Computed values

According to HISS, a Si vacancy near the interface of amorphous SiO2 on amorphous InGaZnO4 (depth in a-SiO2 = 1.8 Å, relative to interface 1) (remark: one site in one model; includes a wider rearrangement of the stack; an unsure charge correction; the same calculation in HSE06 missed its lab check) has a thermodynamic transition level ε(0/-2) relative to the valence band maximum of amorphous InGaZnO4 of 2.28 eV and a thermodynamic transition level ε(-2/-4) relative to the valence band maximum of amorphous InGaZnO4 of 2.91 eV.
At the HISS level, extra O atom at an interstitial site near the amorphous HfO2/amorphous InGaZnO4 interface (1.1 Å into the amorphous HfO2 from interface 2, bonded to 1 Hf + 1 O + 1 Zn at charge +2, bonded to 3 Hf at charge -2) (remark: one site in one model; a metastable level in HSE06; the same calculation in HSE06 missed its lab check) shows a thermodynamic transition level ε(0/-1) relative to the valence band maximum of amorphous InGaZnO4 of 3.46 eV and a thermodynamic transition level ε(-1/-2) relative to the valence band maximum of amorphous InGaZnO4 of 2.35 eV.
According to HISS, extra F atom at an interstitial site near the amorphous Al2O3/amorphous InGaZnO4 interface (0.2 Å deep in the amorphous Al2O3 measured from interface #1, number of Al bonds 2 for charge +1 e and 3 for charge -1 e) (remark: one site in one model; a metastable level in HSE06; includes a wider rearrangement of the stack; involves a charge at which the stack's own anions bond to each other; the defect moves or rebonds away from this site; the same calculation in HSE06 missed its lab check) has a thermodynamic transition level ε(+1/0) relative to the valence band maximum of amorphous InGaZnO4 of 2.39 eV.